formula & symmetry & case & theory & density-of-states mass of the electrons by G0W0 [mₑ] & density-of-states mass of the holes by G0W0 [mₑ] \\
\hline
SbI2Cl & #2 & start: r²SCAN, carriers: both & G0W0@r²SCAN, with spin-orbit coupling where it matters, at 300 K & 1.54 & 2.85 \\